Computed values

O-covered buckled-dimer Si₀.₅Ge₀.₅(100)-p(2×2) (1.6 O per nm², starting from the bare surface), removal of one surface atom as Si(g), 1.23 nm² supercell / rev-vdW-DF2//r2SCAN+rVV10 (remark: not checked against measurements; a rebuilt layer, which a real surface needn't reach; an upper bound; one random arrangement of the alloy) / energy cost of removal at the easiest site found, with any ligands abstracted from the surface: 5.91 eV
Mn-substituted SiGe (F-43m, 3.12% Mn occupancy on the Si site, 7.3×10²⁰ cm⁻³), ordered alloy, periodic dopants in charge state q = 0, undoped lattice parameters from r2SCAN, w/o SOC / HSE06 on r2SCAN geometries (remark: not checked against measurements) / energy separation of the L valley from the lowest conduction band minimum in the undoped crystal: 0.427 eV / doping shift ΔE_L − ΔE_c of the CB valley at L relative to the band edge: 0.028 eV
Y₂Si₂O₇ in non-crystalline form, one H2 molecule, at one cell's bottleneck, in a ring of 3 Y, 2 Si and 5 O atoms, centred 1.8 Å from the nearest atom of the undisturbed glass, closest contact H to O 1.93 Å / r2SCAN on r2SCAN+rVV10 geometries (remark: not checked against measurements; a learned potential made the glass; bonds of the glass change) / E_a for permeation (highest transition state on the easiest route through the glass vs. the free gas): 1.53 eV / percolation barrier for diffusion through the glass, measured from the deepest site: 1.50 eV
exit-channel complex of the protolysis WH₃(O)Cl(g) + H₂(g) → WH₄(O)(g) + HCl(g), multiplicity = 1 / PBE0-D3(BJ)//ωB97X-D3(BJ) (remark: not checked against measurements) / enthalpy relative to the separated reactants at 298 K: 110.9 kJ mol⁻¹
AlI dissociation (AlI* → Al* + I*) on CoAl(110), Al/Co terminated, at a P precoverage of 5.5 per nm², supercell area of 0.91 nm² / rev-vdW-DF2 (remark: this method missed its lab check on clean surfaces' barriers; the program warned about an electronic state) / activation energy from the adsorbed reactant: 1.15 eV
TiN(111), with a full layer of O in the places of the next N, and H on one O in three, band of the symmetric Ti-O stretch of OH bonded to three Ti (mixed with the Ti-O stretch of O bonded to three Ti; the higher in wavenumber of 2 such; 3 modes per cell), 0.9 nm² cell / r2SCAN+rVV10 (remark: not checked against measurements; an idealized termination) / IR band intensity per simulation cell (electric field along the surface normal): 0.0 km/mol
C (space group Fd-3m), Al on C's site next to S on C's site, charge 0, spin 1/2, about Cs symmetry, nucleus: C with 4 C at 1.51 to 1.55 Å, 3.92 Å from the atom with the most spin, mean of 2 alike / DD-PBE0 on HSE06 geometries / isotropic ¹³C hyperfine coupling constant: 30.2 MHz / b(¹³C) (where A∥ = a + 2b): 1.84 MHz / spin density integrated over the atom's Voronoi cell: 0.020 electrons
amorphous Si₃N₄ with one added Fe atom, most stable site in each amorphous cell, cell-averaged / PBEsol on r2SCAN geometries (remark: not checked against measurements; a learned potential made the glass; the guest binds to a flaw of the glass in some cells; this method may prefer other sites; charge or spin leaves the guest in some cells) / ε(1-/0) − E_v: 1.78 eV